We ran r2SCAN on HfW3Si4 (Pmm2) (remark: doubtful: it includes the strain energy of another functional's geometry) and found that its formation energy is -0.1 eV atom⁻¹.